| compound | symmetry | system | functional | remark | result | measured |
|---|---|---|---|---|---|---|
| Ta8Nb2C5 | P-1 | Hf substituting for Ta (site 1 of 4), 1 in 16 | r²SCAN | - | energy of substitution -0.10 eV | - |
| Hf3S2SeTe3 | P31m | sheet, 1L | optB88-vdW | - | cleavage energy 0.39 J m⁻² | - |
| CdHg3S2Te2 | Amm2 | neutral Hg-on-Cd antisite, 32-atom cell, from the pure elements | PBEsol | - | ΔEf 0.65 eV | - |
| InAl4P5 | I-4 | (100) surface, 13.1 Å film | r2SCAN+D3(BJ)-ATM | - | ionisation energy 5.25 eV | - |
| ZrTi2Pt9 | P4/mmm | neutral Pt vacancy (site 4 of 4), simulation box of 24 atoms | r²SCAN | - | mean outward relaxation of the nearest neighbours around the defect -0.040 Å; max. displacement of host atoms 0.084 Å | - |
| PbCd2Se3 | C2/c | (010) surface, 6.2 Å film | HSE06 | - | calculated energy gap 1.07 eV | - |
| Au2Cu13 | P-1 | Hg on the Au site, substitution level 1/4 | PET-MAD-S 1.6 (machine-learned potential) | - | energy of substitution 0.70 eV | - |
| TaN | I41md | O substituting for N, 1 in 18 | HSE06 | doubtful: the k-points may have missed a band edge, or a crossing of bands | calculated maximum gap around the Fermi energy 1.001 eV; calculated E_gap (HOMO-LUMO) 0.000 eV | undoped TaN (ε, hexagonal B35): band gap 0 eV (a metal, no gap) |